First-principles data

## cubic ordered Cs$_{0.25}$Rb$_{0.75}$F (No. 221)
LDA results
transverse elastic wave velocity in the polycrystal: 1.831 km/s
Debye temperature (elastic): 219.4 K

## rhombohedral ordered Sc$_{0.5}$Ga$_{0.5}$N (No. 166), biaxial ε$_{∥}$ = +1%, (0001) plane
GGA-PBEsol results
transverse elastic wave velocity in the polycrystal: 4.115 km/s
Debye temperature (elastic): 626.3 K

## rutile GeO$_{2}$ (No. 136), biaxial ε$_{∥}$ = +1.5%, (001) plane
GGA-PBEsol results
transverse elastic wave velocity in the polycrystal: 4.578 km/s
Debye temperature (elastic): 711.1 K
experiment: unstrained GeO2 (rutile, P42/mnm): transverse speed of sound = 4.902 km/s (293 K, Hill average of single-crystal elastic constants, ultrasonic pulse); unstrained GeO2 (tetragonal, P42/mnm): Debye temperature = 870 K

## cubic ordered Na$_{0.25}$Li$_{0.75}$I (No. 221)
PET-OMAD-S (machine-learned potential) results
transverse elastic wave velocity in the polycrystal: 1.758 km/s
Debye temperature (elastic): 191.8 K

## trigonal Co$_{2}$RhAl$_{3}$ (No. 164)
GGA-PBEsol results
transverse elastic wave velocity in the polycrystal: 4.046 km/s
Debye temperature (elastic): 585.8 K

## rhombohedral ordered Ga$_{0.5}$Al$_{0.5}$N (No. 166), uniaxial strain ∥ [0001]: +1.6%
GGA-PBEsol results
transverse elastic wave velocity in the polycrystal: 5.436 km/s
Debye temperature (elastic): 861.2 K

## tetragonal ordered Cd$_{0.5}$Hg$_{0.5}$Te (No. 115)
GGA-PBEsol results
transverse elastic wave velocity in the polycrystal: 1.407 km/s
Debye temperature (elastic): 144.8 K

## NaAg3Cl4 (Pm-3m)
PET-OMAD-S (machine-learned potential) results
transverse elastic wave velocity in the polycrystal: 1.478 km/s
Debye temperature (elastic): 181.9 K

## orthorhombic TaW$_{2}$Mo (No. 47)
GGA-PBEsol results
transverse elastic wave velocity in the polycrystal: 2.771 km/s
Debye temperature (elastic): 365.9 K

## cubic ordered K$_{0.25}$Na$_{0.75}$Cl (No. 221)
GGA-PBEsol results
transverse elastic wave velocity in the polycrystal: 2.493 km/s
Debye temperature (elastic): 284.1 K

## orthorhombic HfScB$_{4}$ (No. 47)
PET-OMAD-S (machine-learned potential) results
transverse elastic wave velocity in the polycrystal: 5.148 km/s
Debye temperature (elastic): 786.0 K

## tetragonal HfZrNi$_{2}$Sn$_{2}$ (No. 115)
GGA-PBEsol results
transverse elastic wave velocity in the polycrystal: 2.958 km/s
Debye temperature (elastic): 369.9 K

## cubic ordered HgTe$_{0.25}$Se$_{0.75}$ (No. 215)
Stillinger-Weber (force field) results
transverse elastic wave velocity in the polycrystal: 1.455 km/s
Debye temperature (elastic): 157.5 K

## cubic K$_{4}$H$_{3}$I (No. 221)
GGA-PBEsol results
transverse elastic wave velocity in the polycrystal: 2.081 km/s
Debye temperature (elastic): 217.0 K

## Ru4TiAl3 (Im-3m)
MACE-MPA-0 (machine-learned potential) results
transverse elastic wave velocity in the polycrystal: 3.793 km/s
Debye temperature (elastic): 520.9 K

## tetragonal ordered ZnSe$_{0.5}$Te$_{0.5}$ (No. 115), biaxial ε$_{∥}$ = -2.4%, (001) plane
GGA-PBEsol results
transverse elastic wave velocity in the polycrystal: 2.120 km/s
Debye temperature (elastic): 243.3 K

## orthorhombic LaYRu$_{4}$Si$_{4}$ (No. 65)
PET-OMAD-S (machine-learned potential) results
transverse elastic wave velocity in the polycrystal: 3.075 km/s
Debye temperature (elastic): 398.7 K

## LaY3S4 (Pm-3m)
PET-OMAD-S (machine-learned potential) results
transverse elastic wave velocity in the polycrystal: 2.617 km/s
Debye temperature (elastic): 314.4 K

## zinc-blende GaP (F-43m), -1% biaxial strain in the (111) plane
GGA-PBEsol results
transverse elastic wave velocity in the polycrystal: 3.562 km/s
Debye temperature (elastic): 435.5 K
experiment: unstrained GaP (F-43m): transverse speed of sound = 3.75 km/s, Debye temperature = 435 K

## tetragonal K$_{2}$HF (No. 123)
PET-OMAD-S (machine-learned potential) results
transverse elastic wave velocity in the polycrystal: 2.606 km/s
Debye temperature (elastic): 316.9 K

## tetragonal InAl$_{2}$P$_{2}$Sb (No. 119)
GGA-PBEsol results
transverse elastic wave velocity in the polycrystal: 2.975 km/s
Debye temperature (elastic): 338.3 K

## TiSiC2 (P3m1), +2% uniaxial strain along [1-100]
GGA-PBEsol results
transverse elastic wave velocity in the polycrystal: 4.620 km/s
Debye temperature (elastic): 680.5 K

## hexagonal Y$_{3}$ZrB$_{8}$ (No. 191)
GGA-PBEsol results
transverse elastic wave velocity in the polycrystal: 5.703 km/s
Debye temperature (elastic): 829.3 K

## L10 PdAu
PET-OMAD-S (machine-learned potential) results
transverse elastic wave velocity in the polycrystal: 1.508 km/s
Debye temperature (elastic): 203.1 K

## cubic Sr$_{3}$PbSe$_{4}$ (No. 221)
GGA-PBEsol results
transverse elastic wave velocity in the polycrystal: 2.230 km/s
Debye temperature (elastic): 238.8 K

## tetragonal Al$_{2}$Mo (No. 123)
GGA-PBEsol results
transverse elastic wave velocity in the polycrystal: 3.588 km/s
Debye temperature (elastic): 448.8 K

## trigonal SrGaSiH (No. 156), biaxial ε$_{∥}$ = +1.2%, (0001) plane
GGA-PBEsol results
transverse elastic wave velocity in the polycrystal: 3.221 km/s
Debye temperature (elastic): 400.4 K

## PdAuCu6 (Fm-3m)
PET-OMAD-S (machine-learned potential) results
transverse elastic wave velocity in the polycrystal: 2.208 km/s
Debye temperature (elastic): 318.5 K

## SrGaGeH (P3m1), +1% biaxial strain in the (0001) plane
GGA-PBEsol results
transverse elastic wave velocity in the polycrystal: 2.842 km/s
Debye temperature (elastic): 350.3 K

## monoclinic ordered TaAs$_{0.5}$P$_{0.5}$ (No. 7)
PET-OMAD-S (machine-learned potential) results
transverse elastic wave velocity in the polycrystal: 2.890 km/s
Debye temperature (elastic): 378.3 K

## tetragonal B$_{2}$AsSb (No. 115)
GGA-PBEsol results
transverse elastic wave velocity in the polycrystal: 4.214 km/s
Debye temperature (elastic): 551.9 K

## tetragonal Tl$_{2}$InGaSe$_{4}$ (No. 121)
PET-MAD-S 1.6 (machine-learned potential) results
transverse elastic wave velocity in the polycrystal: 1.366 km/s
Debye temperature (elastic): 150.0 K